Task: estimate the LDA result for ordered AlSe0.5S0.5 (#160).
Answer: volume per atom 22.3 A^3/atom

Task: estimate the SevenNet-l3i5 (machine-learned potential) result for Li5H4F (#12).
Answer: Voigt–Reuss–Hill shear modulus 39.10 GPa, E_VRH 79.62 GPa, νH 0.018, longitudinal wave velocity of the polycrystalline aggregate 8.186 km/s, isotropic aggregate VS 5.735 km/s and elastic-constant Debye temperature TD 924.5 K